Task: estimate the r2SCAN+U result for BaNi2SiO6 in P-6c2, hexagonal.
Answer: density 5.03 g/cm³ and energy above competing phases 87 meV/atom

Task: estimate the DFT (r2SCAN) result for Mn7Co9B4 in Cmmm, orthorhombic.
Answer: shear modulus 114 GPa and Young's modulus 276 GPa

Task: estimate the DFT (r2SCAN) result for a (10-1)-oriented surface of V2GeAs in P21/m, monoclinic.
Answer: work function 4.67 eV

Task: estimate the PBEsol+DMFT at 600 K with a fixed double counting, paramagnetic result for Y3FeAl3Si2 in P-62m, hexagonal.
Answer: paramagnet's gap by DMFT 0.0 eV, mass enhancement by DMFT 1.47, electronic heat capacity coefficient γ by DMFT, per formula unit 14.7 mJ/(mol K²), largest instantaneous local moment along one axis by DMFT 1.88 μB and paramagnet's largest lasting local moment along one axis by DMFT 0.72 μB